At the DFT (r2SCAN) level, a (0 0 1)-oriented Pt2CuS4 surface (P2/m) (top layer a half-occupied layer of Pt, then Cu) shows a Δz of surface Pt (positive away from the slab center) of -0.13 Å.
According to r²SCAN with HSE06 band edges, Mg on La's site in cubic La2O3 (Ia-3) (site 8a at 0 0 0) has a luminescence band width at 300 K for capture of an electron by the defect with charge 0 of 0.71 eV.